[r2SCAN + T-matrix and Boltzmann transport] 4H-silicon carbide [P63mc, No. 186], molybdenum dopant on a silicon site, 4H phase, silicon k position, q = +2, 1×10²⁶ defects/m³, 300 K, relaxation-time approx., no scattering by free electrons or holes (remark: this method missed its lab check on dopants that give free carriers; the defect's scattering is probably a little low): phonon frequency at 50% thermal conductivity accumulation = 2.4 THz, Λph at 50% cumulative κph = 1600 nm